First-principles data

NiAuIn4 (P4/mmm) / r2SCAN+rVV10 / formation energy -0.25 eV per atom
ZrV3Mo2Ge4 (Amm2) / GGA-PBEsol / formation energy -0.30 eV per atom
BeHgS2 (Pmn2_1) / PET-OMat-S (machine-learned potential) / formation energy -0.52 eV per atom
CaMg5Cu2 (Immm) / r2SCAN-L (remark: doubtful: it includes the strain energy of another functional's geometry) / formation energy -0.07 eV per atom
Be4SeO7 (R3) / MS2 (remark: doubtful: it includes the strain energy of another functional's geometry) / formation energy -1.24 eV per atom
In2TeS (R3m) / PET-MAD-S 1.6+D3(BJ) (machine-learned potential) / formation energy -0.56 eV per atom
Ag2N2C2SO (Pm) / rev-vdW-DF2 / formation energy 0.00 eV per atom
Mg2Y4MnCrB2 (I4/mmm) / DFT-LDA (remark: doubtful: it includes the strain energy of another functional's geometry) / formation energy 0.12 eV per atom
MnFe2Co3 (Cmmm) / HSE06 hybrid DFT (remark: doubtful: it includes the strain energy of another functional's geometry) / formation energy -0.16 eV per atom
Cs2KLi3Se3O12 (Imm2) / GGA-PBEsol / formation energy -1.47 eV per atom
Rb2K2Cd2SnSi (Amm2) / PET-OMat-S (machine-learned potential) / formation energy -0.12 eV per atom
MoCo2 (P6_3/mmc) / HSE06 hybrid DFT (remark: doubtful: it includes the strain energy of another functional's geometry) / formation energy 0.68 eV per atom
LaYNb2O8 (I-4) / LAK (remark: doubtful: it includes the strain energy of another functional's geometry) / formation energy -3.58 eV per atom
Mn12Ge2SnSi (Fm-3) / r2SCAN+rVV10 / formation energy -0.07 eV per atom
Ba8GaFe3Se4 (Cm) / SevenNet-l3i5 (machine-learned potential) (remark: doubtful: it relaxed to a cell whose proportions differ from the given one's by over 8%) / formation energy -0.90 eV per atom
Fe5Si3 (Im-3m) / r2SCAN meta-GGA / formation energy -0.17 eV per atom [expt.: Fe5Si3 (P63/mcm): formation enthalpy -245 kJ/mol, or -0.317 eV/atom (298 K)]